Computed values

| crystal | symmetry | case | functional | remark | Δγ per 1% of sites (dilute random solution estimate) [mJ/m²] |
|---|---|---|---|---|---|
| Ru | Fm-3m | Pb on Ru's site at the coherent twin boundary on (111) | r²SCAN | this method missed its lab check; the reference site may not be converged | 25.6 |
| Ir | Fm$\bar{3}$m | Ta substituting for Ir at the (111) coherent twin boundary | r²SCAN | this method missed its lab check; the reference site may not be converged | -10.4 |
| Cu | Fm$\bar{3}$m | substitutional Ag on the Cu site at the (111) extrinsic stacking fault | r²SCAN | this method missed its lab check | -0.6 |
| Ag | Fm-3m | Re on Ag's site at the intrinsic stacking fault on (111) | r²SCAN | this method missed its lab check | 3.6 |
| Au | Fm$\bar{3}$m | tungsten replacing gold at the intrinsic stacking fault on the (111) plane | r²SCAN | this method missed its lab check | 6.4 |
| Al | Fm$\bar{3}$m | niobium replacing aluminum at the intrinsic stacking fault on the (111) plane | r2SCAN (VASP) | this method missed its lab check; the reference site may not be converged; no larger than its uncertainty | -8.4 |
| Rh | Fm-3m | As on Rh's site at the coherent twin boundary on (111) | r²SCAN | this method missed its lab check | -4.1 |